Computed values

Formula  Symmetry  System  Method  Result
Mg2Ge  P4/nmm, No. 129  -  AM05  DOS near E_F (about ±0.2 eV) 0.278 states/eV per atom
CaPdAl6  P4/mmm, No. 123  -1.6% (001) biaxial strain  HISS  DOS near E_F (about ±0.2 eV) 0.246 states/eV per atom; average in-plane stress (σ_xx + σ_yy)/2 (tensile > 0) -1.580 GPa